| crystal | system | theory | average distance between Ni and the ligand's coordinating O [Å] | mean nickel–oxygen distance for inner-sphere water ligands [Å] | number of H-bonds donated to outer-shell waters | number of solute–outer water hydrogen bonds with the solute as acceptor |
|---|---|---|---|---|---|---|
| neutral complex [Ni(NO3)2(H2O)4] in water | octahedral, triplet, ligand bound by 2 O; ligand, in any protonation state: nitrate | B3LYP-D4/C-PCM with 12 explicit outer waters | 2.141 | 2.067 | 6 | 6 |